{"compound": "Ba6Hf3TaMoReO18", "space_group": "Pm, #6", "method": "DFT (r2SCAN)", "D_calc [g cm⁻³]": 8.29, "energy above the convex hull of competing phases [meV/atom]": 40, "energy of cohesion [eV per atom]": 6.65}
{"compound": "Cr2P", "space_group": "Pnnm, #58", "method": "DFT (r2SCAN)", "compression modulus [GPa]": 89}
{"compound": "Na4WSe4S", "space_group": "Pna2_1, #33", "method": "DFT (r2SCAN)", "net magnetic moment μ [μB/atom]": 0.00}
{"compound": "CsTl2Fe3O6", "space_group": "P321, #150", "method": "r2SCAN+rVV10", "D_calc [g cm⁻³]": 6.73, "energy above the convex hull of competing phases [meV/atom]": 23, "energy of cohesion [eV per atom]": 4.62}